Within r2SCAN+rVV10, MgCdTe<sub>2</sub> [No. 122] is found to have a formation energy of -0.77 eV per atom.

MoZrN<sub>2</sub> [No. 187] was studied in PBE, where its formation energy equals -0.86 eV per atom.

Mg<sub>4</sub>Sb<sub>2</sub>O<sub>9</sub> [No. 165] was studied in PBE, where its formation energy equals -2.12 eV per atom.

SrFCl [No. 129] was studied in SevenNet-l3i5 (machine-learned potential), where its formation energy equals -3.29 eV per atom.

IrCoGe [No. 194] was studied in MACE-MPA-0 (machine-learned potential), where its formation energy equals -0.10 eV per atom.

IrCu<sub>3</sub> [No. 139] was studied in r²SCAN (remark: doubtful: it includes the strain energy of another functional's geometry), where its formation energy equals 0.15 eV per atom.

MoNbSi<sub>2</sub> [No. 166] was studied in PBEsol, where its formation energy equals -0.03 eV per atom.

Within PBE, KMoS<sub>2</sub> [No. 2] (remark: doubtful: it includes the strain energy of another functional's geometry) is found to have a formation energy of -0.86 eV per atom.

SbPF<sub>10</sub> [No. 2] was studied in PBE+D3(BJ), where its formation energy equals -2.31 eV per atom.

Within r²SCAN, MgGeO<sub>2</sub> [No. 156] (remark: doubtful: it includes the strain energy of another functional's geometry) is found to have a formation energy of -1.77 eV per atom.

HfTi<sub>3</sub>C<sub>4</sub> [No. 12] was studied in revPBE (remark: doubtful: it includes the strain energy of another functional's geometry), where its formation energy equals -0.86 eV per atom.

Within WC, Ir<sub>2</sub>NiCuAl<sub>8</sub> [No. 21] (remark: doubtful: it includes the strain energy of another functional's geometry) is found to have a formation energy of -0.49 eV per atom.